Sr3P (R-3m) was studied in r²SCAN+rVV10, where its saturation magnetisation μ_0M_s equals 0.048 T and its spin polarization at the Fermi level equals -24 %.

Li2SrSiTe4 (I-42m) was studied in r²SCAN+rVV10, where its electron effective mass equals 0.34 m_e.

Within r²SCAN+rVV10, KYMgSe3 (Cmcm) is found to have an energy offset between the first and second valence bands of 0.00 eV.

Within DFT (r2SCAN), 6H-Ba3SmRu2O9 is found to have a minimum Ru–O interatomic distance of 1.92 Å, a minimum Sm–O interatomic distance of 2.27 Å and a minimum Ba–O interatomic distance of 2.83 Å.